First-principles data

When the (11$\bar{2}$0) face of GaInTe [P3m1] (10.4 Å thick) is calculated with DFT (LDA) (remark: doubtful: it includes the strain energy of another functional's geometry), the γ$_{surf}$ is 0.47 J/m².
We ran DFT-HSE06 on the (100) face of AgAuInPd [I$\bar{4}$m2] (6.2 Å thick) (remark: doubtful: it includes the strain energy of another functional's geometry) and found that its γ$_{surf}$ is 0.95 J/m².